DFT results

The Ru(S) defect (site 2 of 3) in HfS3 (P21/m) (4.17% Ru doping) was studied in PBEsol, where its total magnetic moment per cell equals 2 μB and its largest local spin magnetic moment μ_spin equals 1.266 μB.

The neutral v(Hf) defect (site 1 of 2) in MnHf3N (Cmcm) (simulation box of 30 atoms) was studied in LDA, where its density of states within about 0.4 eV of the Fermi energy equals 0.933 states/eV per atom, its spin polarization near the Fermi level equals -9.26 %, its total magnetic moment per cell equals 3.632 μB and its largest local spin magnetic moment μ_spin equals 1.262 μB.

Within HSE06, the (100) facet of NaCsTe (P4/nmm) (7.9 Å slab) is found to have a calculated direct gap Eg,dir of 2.299 eV.

Within r2SCAN, Si substituting for Ga (site 6 of 6) in Ga3PAsSb (Pm) (1 in 12) (remark: doubtful) is found to have a substitutional energy of 1.49 eV.

Within AM05, Ta3Li3O8N (P1) (far configuration) is found to have a total magnetic moment per cell of 2 μB and a largest local spin magnetic moment μ_spin of 1.060 μB.

Within rVV10, the Fe(Ru) defect in RuI3 (P63/mcm) (substituted fraction x = 1/6) is found to have a substitutional energy of -0.10 eV.

Within MS0, In substituting for Mg in SrCa3Mg (Pm-3m) (1 in 6) is found to have a density of states within about 0.4 eV of the Fermi energy of 0.908 states/eV per atom.

The neutral v(C) defect (site 2 of 3) in Hf6C5O (C2/m) (simulation box of 36 atoms) was studied in r2SCAN, where its average displacement of first-nearest-neighbor atoms away from the defect site equals 0.086 Å and its largest host-atom relaxation distance equals 0.106 Å.

Pb2IrCoNb2 (P-4m2) was studied in HSE06, where its calculated E_gap equals 1.11 eV.

Within AM05, PtNbSi (Pnma) is found to have a density of states within about 0.4 eV of the Fermi energy of 0.575 states/eV per atom.

The (11-20) facet of CuSr2Ba (R-3m) (6.5 Å slab) was studied in SevenNet-l3i5 (machine-learned potential), where its γ_surf equals 0.22 J m⁻².

The S(P) defect in rock salt YP (substituted fraction x = 1/16) was studied in WC, where its density of states within about 0.4 eV of the Fermi energy equals 0.128 states/eV per atom.

The (100) facet of NaK2SbO4 (I-4) (15.3 Å slab) was studied in LDA, where its ionisation energy equals 6.34 eV.

The neutral Mo(i) defect in Pt2MoSi3 (Pmc21) (simulation box of 24 atoms) was studied in PBEsol, where its density of states within about 0.4 eV of the Fermi energy equals 0.306 states/eV per atom.

Within r²SCAN+SOC, the (100) facet of ZnBaO2 (Pnma) (11.9 Å slab) (remark: doubtful: it includes the strain energy of another functional's geometry) is found to have a γ_surf of 1.04 J m⁻².

Within PBEsol, the (010) facet of ZnCd3S2Se2 (Amm2) (10.5 Å slab) is found to have an ionisation energy of 5.04 eV.